Calculated properties

| compound | system | method | remark | binding energy of the Mo 3d5/2 photoemission line (zero at the Fermi level, calibrated using one measured line) [eV] | Mo 3d5/2 core-level shift with respect to the substrate line [eV] |
|---|---|---|---|---|---|
| pristine molybdenum (110) substrate | surface Mo atom (bonded to 10 Mo, and to O of the adsorbate; 0.1 Å above the adsorbate-free surface's top heavy atom) beside intact adsorbed COS, adsorbate coverage of 0.89 per nm² | RPBE ΔSCF on r²SCAN+rVV10 geometries | its lab check passed, but had no case like this; partly dissociated, with a bond stretched by over 18%; at best metastable, as a reacted form is lower | 227.85 | -0.04 |